DFT results

Compound, Case, Theory, Remark, Reaction energy for desorption [eV]
4H-SiC(000-1) with single-bilayer steps and hydrogen passivation everywhere but the reaction site, "reaction SiH3* → SiH3(g) (desorption of a radical) at a surface Si atom at a step's edge, co-adsorbed H on an adjacent Si, slab supercell with 2.62 nm² surface area per side", HSE06-D3(BJ)//r²SCAN+rVV10, not checked against measurements, 3.35